{"formula": "monoclinic Mo1 Ta1 W4", "sg": "P2₁/m", "case": "zirconium substitutional on tantalum (Zr_Ta), 1 out of 4", "xc": "HSE06", "substitution energy E_sub [eV]": 0.9}
{"formula": "tetragonal B2 Ni1 Ti2", "sg": "P4/mbm", "case": "cobalt substitutional on nickel (Co_Ni), 1 out of 8", "xc": "MACE-MPA-0 (machine-learned potential)", "substitution energy E_sub [eV]": -0.2}
{"formula": "AlB2-type yttrium diboride", "case": "phosphorus substitutional on boron (P_B), 1 out of 16", "xc": "r²SCAN", "substitution energy E_sub [eV]": -1.3}
{"formula": "Ti5C3P2", "sg": "R-3m", "case": "B substituting for C (site 1 of 2), 1 in 12", "xc": "MACE-MPA-0 (machine-learned potential)", "substitution energy E_sub [eV]": 0.9}
{"formula": "α-lanthanum metaborate", "case": "arsenic substitutional on oxygen (As_O) (site 1 of 3), 1 out of 36", "xc": "r2SCAN+D4", "substitution energy E_sub [eV]": 8.0}
{"formula": "monoclinic Se4 Te1 Zn5", "sg": "Cm", "case": "iron substitutional on zinc (Fe_Zn) (next to 3 Se and 1 Te), 1 out of 15", "xc": "LDA", "remark": "doubtful: it includes the strain energy of another functional's geometry", "substitution energy E_sub [eV]": 2.0}
{"formula": "1T-vanadium disulfide", "sg": "P3̄m1", "case": "bromine substitutional on sulfur (Br_S), 1 out of 18", "xc": "PET-OMat-S (machine-learned potential)", "remark": "doubtful: it includes the strain energy of another functional's geometry", "substitution energy E_sub [eV]": -0.5}
{"formula": "monoclinic Hg1 Te2 Zn1", "sg": "P2", "case": "lithium substitutional on zinc (Li_Zn) (site 2 of 2), 1 out of 6", "xc": "PBEsol", "substitution energy E_sub [eV]": -0.3}
{"formula": "orthorhombic Ag2 Hg1 S4 Si1", "sg": "Pmn2₁", "case": "indium substitutional on mercury (In_Hg), 1 out of 4", "xc": "PET-MAD-S 1.6 (machine-learned potential)", "substitution energy E_sub [eV]": -0.7}
{"formula": "trigonal Se4 Ta2 Te2 W1", "sg": "P3m1", "case": "sulfur substitutional on tellurium (S_Te) (site 1 of 2), 1 out of 8", "xc": "PET-OMAD-S (machine-learned potential)", "remark": "doubtful: it includes the strain energy of another functional's geometry", "substitution energy E_sub [eV]": -0.9}
{"formula": "half-Heusler LuPtSb", "case": "lead substitutional on antimony (Pb_Sb), 1 out of 8", "xc": "r2SCAN+SOC", "substitution energy E_sub [eV]": 0.9}
{"formula": "Ni2In3", "sg": "P-3m1", "case": "Cu substituting for In (11-fold site), 1 in 18", "xc": "GAM", "remark": "doubtful: it includes the strain energy of another functional's geometry", "substitution energy E_sub [eV]": 0.8}
{"formula": "D019 Ti₃Sn", "case": "gallium substitutional on tin (Ga_Sn), 1 out of 6", "xc": "WC", "remark": "doubtful: it includes the strain energy of another functional's geometry", "substitution energy E_sub [eV]": 0.1}
{"formula": "Cd4SSe2Te", "sg": "Pma2", "case": "Al substituting for Cd (next to 1 S, 1 Se and 2 Te), 1 in 16", "xc": "BLYP", "remark": "doubtful: it includes the strain energy of another functional's geometry", "substitution energy E_sub [eV]": -0.2}
{"formula": "triclinic Nb6 Ru7 Ta1", "sg": "P1̄", "case": "tungsten substitutional on niobium (W_Nb) (8-fold site), 1 out of 12", "xc": "PBEsol", "substitution energy E_sub [eV]": 1.0}
{"formula": "Pb7HgTe8", "sg": "Pmmm", "case": "Bi substituting for Te (site 1 of 5), 1 in 16", "xc": "HSE06", "remark": "doubtful: it includes the strain energy of another functional's geometry", "substitution energy E_sub [eV]": 1.7}
{"formula": "rhombohedral Ba1 O8 V3", "sg": "R3̄", "case": "nitrogen substitutional on oxygen (N_O) (3-fold site), 1 out of 24", "xc": "PBEsol", "substitution energy E_sub [eV]": 3.1}
{"formula": "Cd2HgZnTe4", "sg": "R3m", "case": "Ga substituting for Hg, 1 in 4", "xc": "PBEsol", "substitution energy E_sub [eV]": 0.3}
{"formula": "tetragonal As3 Ca2 Mg1 Rh4", "sg": "P4̄m2", "case": "bismuth substitutional on arsenic (Bi_As) (4-fold site), 1 out of 12", "xc": "PBEsol", "substitution energy E_sub [eV]": 0.1}
{"formula": "rhombohedral In4 Mg1 Mn1 S8", "sg": "R3m", "case": "antimony substitutional on sulfur (Sb_S) (next to 3 In and 1 Mg), 1 out of 16", "xc": "r²SCAN", "remark": "not the ground state", "substitution energy E_sub [eV]": 3.1}
{"formula": "tetragonal Ir3 Ru1", "sg": "I4/mmm", "case": "platinum substitutional on iridium (Pt_Ir) (site 2 of 2), 1 out of 24", "xc": "TM", "remark": "doubtful: it includes the strain energy of another functional's geometry", "substitution energy E_sub [eV]": 0.3}
{"formula": "trigonal Ag1 Cu2 Sb2 Sr1", "sg": "P3̄m1", "case": "potassium substitutional on strontium (K_Sr), 1 out of 4", "xc": "r²SCAN", "substitution energy E_sub [eV]": 1.5}
{"formula": "rhombohedral Sc₂S₃ (scandium(III) sulfide)", "sg": "R3̄", "case": "zirconium substitutional on scandium (Zr_Sc) (site 1 of 3), 1 out of 12", "xc": "PBEsol", "remark": "doubtful", "substitution energy E_sub [eV]": 1.0}
{"formula": "CaCo2Si2N", "sg": "I4/mmm", "case": "B substituting for N, 1 in 5", "xc": "PBEsol", "substitution energy E_sub [eV]": 3.4}